Computed values

2H-stacked MoTe₂ (P63/mmc) in which nitrogen substitutes for 2.08% of the tellurium atoms (impurity density 5.4×10²⁰ cm⁻³), bulk layered material, dopants in the neutral charge state, periodically repeated, pristine-host r2SCAN+rVV10 cell parameters, 3m point symmetry at the dopant site by r2SCAN+rVV10 (remark: not checked against measurements) -> ⟨d_NN⟩ around N 1.991 Å, deviation of the nitrogen position from the ideal site 0.99 Å, net magnetic moment per dopant 0.63 μB, average bond length of the replaced host atom before doping 2.722 Å